First-principles data

HSE06-D3(BJ)//r2SCAN+rVV10 predicts that the ligand transfer F* + CCl4 → Cl* + CFCl3, which hands Cl to a top Al atom (originally bonded to 2 O and 2 F) on amorphous Al2O3 with 7.2 F per nm² (1.11 nm² cell) (remark: not checked against measurements; one patch of a glass that a learned potential made; the surface is metastable, as it has a lower form) has an adsorption energy before reaction (negative if bound) of -0.66 eV, a reaction energy (from the separated reactants to the separated products) of -0.06 eV, a reaction energy (from the separated reactants to the adsorbed products, before desorption) of -0.53 eV and a desorption energy of the gaseous product of 0.47 eV.
rev-vdW-DF2//r2SCAN+rVV10 gives the ligand transfer F* + SiBr4 → Br* + SiFBr3, which hands Br to a top In atom (originally bonded to 6 F) on InF3(01-12) (1.17 nm² cell) (remark: not checked against measurements) an adsorption energy before reaction (negative if bound) of -0.38 eV, a reaction energy (from the separated reactants to the separated products) of -1.02 eV, a reaction energy (from the separated reactants to the adsorbed products, before desorption) of -1.12 eV and a desorption energy of the gaseous product of 0.11 eV.
HSE06-D3(BJ)//r2SCAN+rVV10 with a CCSD(T) cluster correction gives the reaction O-B(NMe2)2* + H2O → O-B(NMe2)(OH)* + HNMe2 (co-reactant's ligand exchange; following O-H* + B(NMe2)3 → O-B(NMe2)2* + HNMe2; the grafted B is bonded to one O of the surface) on (101) surface of α-cristobalite SiO$_2$ with 4.9 Q³ silanols per nm² (1.63 nm² cell) (remark: not checked against measurements) an adsorption energy before reaction (negative if bound) of -0.70 eV, a reaction energy (from the separated reactants to the separated products) of -0.23 eV, a reaction energy (from the separated reactants to the adsorbed products, before desorption) of -0.93 eV and a desorption energy of the gaseous product of 0.70 eV.
RPBE//r2SCAN+rVV10 predicts that the etch step (*Ge)3GeCl + HF(g) → (*Ge)2GeClF + *GeH (HF breaking the Ge-Ge back bond) on Ge(111), with one H on each top Ge atom (1.25 nm² cell) (remark: not checked against measurements) has an adsorption energy before reaction (negative if bound) of -0.09 eV and a reaction energy (from the separated reactants to the product) of 0.97 eV.